| Compound | Symmetry | Case | Theory | Result |
|---|---|---|---|---|
| SnMg₄O₅ | #139 | - | MACE-MPA-0 (machine-learned potential) | B0 100 GPa |
| vacancy-ordered double perovskite rubidium hexachloroplatinate | - | +1% (001) biaxial strain | DD-RSH-CAM | calculated minimum direct band gap 4.984 eV |